Calculated properties

Calculations on rhombohedral Ba$_{2}$CaB$_{2}$N$_{4}$(11-23) surface (R-3m, No. 166) with r2SCAN (remark: may be polar) yield a γ$_{surf}$ of 1.04 J/m^2.

With r2SCAN+rVV10, we obtain for tetragonal LiAgCdSiS$_{4}$(110) surface (I-4, No. 82) a γ$_{surf}$ of 0.70 J/m^2.

With r2SCAN, we obtain for the (121) surface of La3Cu4Sn4 (Immm) a γ$_{surf}$ of 0.89 J/m^2.

With r2SCAN, we obtain for the (001) surface of PbMg16Hf15N32 (P-4m2) (remark: may be polar) a γ$_{surf}$ of 1.27 J/m^2.

Calculations on orthorhombic Sm$_{4}$Re$_{3}$Al$_{5}$(100) surface (C222$_{1}$, No. 20) with PBEsol yield a γ$_{surf}$ of 1.48 J/m^2.

Calculations on the (11-21) surface of NdCo3Si2 (P6/mmm) (no spin) with r2SCAN yield a γ$_{surf}$ of 1.93 J/m^2.

With r2SCAN+rVV10, we obtain for monoclinic CaYSi$_{2}$Te$_{6}$(10-1) surface (P2$_{1}$, No. 4) a γ$_{surf}$ of 0.38 J/m^2.

With r2SCAN+rVV10, we obtain for tetragonal TlAgZnGeS$_{4}$(112) surface (I-4, No. 82) a γ$_{surf}$ of 0.46 J/m^2.

Calculations on trigonal LiLuTe$_{2}$(10-13) surface (P-3m1, No. 164) with r2SCAN yield a γ$_{surf}$ of 0.39 J/m^2.

Calculations on the (111) surface of CuTcO4 (P-43m) with r2SCAN+U+rVV10 (remark: may be polar) yield a γ$_{surf}$ of 0.54 J/m^2.

With r2SCAN+D4, we obtain for rhombohedral SbSe(0001) surface (R-3m, No. 166) a γ$_{surf}$ of 0.16 J/m^2.

With r2SCAN, we obtain for monoclinic In$_{3}$AsTe$_{3}$(20-1) surface (Cm, No. 8) a γ$_{surf}$ of 0.37 J/m^2.

Calculations on orthorhombic GdIn$_{12}$Al$_{3}$F$_{24}$(011) surface (Fmmm, No. 69) with r2SCAN (remark: perhaps lowered by a distortion) yield a γ$_{surf}$ of 0.03 J/m^2.

With r2SCAN, we obtain for orthorhombic CuInSeS(110) surface (I2$_{1}$2$_{1}$2$_{1}$, No. 24) a γ$_{surf}$ of 0.46 J/m^2.

With r2SCAN+rVV10, we obtain for rhombohedral TeF$_{6}$(10-17) surface (R-3, No. 148) a γ$_{surf}$ of 0.12 J/m^2.

Calculations on tetragonal VCr$_{2}$(101) surface (I4/mmm, No. 139) with r2SCAN yield a γ$_{surf}$ of 2.57 J/m^2.